First-principles data

According to HSE06 hybrid DFT, Rb2MnI4 in I4/mmm (-1.5% biaxial strain in the (001) plane) has a V/N of 43 Å³/atom.

According to DFT (PBEsol), monoclinic Sc6As3Te2Se in No. 12 has a density of states within about 0.4 eV of the Fermi energy of 0.435 states/eV per atom, a polycrystalline shear modulus in the Voigt-Reuss-Hill approximation of 51.76 GPa, a Young's modulus (Voigt–Reuss–Hill average) of 128.5 GPa, a Γ-point frequency of the computational cell's topmost phonon branch of 267.6 1/cm, an energy of mixing ΔE_mix (reference states: Sc2AsSe and Sc2AsTe, both in space group R-3m) of 12.36 meV atom⁻¹ and a Hill-averaged Poisson ratio of 0.241.

According to MS-PBEl, tetragonal Ag2ZnSiS4 in No. 82 has a heat of formation of -0.4 eV/atom.

At the DFT-LDA level, rhombohedral ZnIn4Sb4S in No. 160 (remark: doubtful: it includes the strain energy of another functional's geometry) shows a heat of formation of -0.1 eV/atom.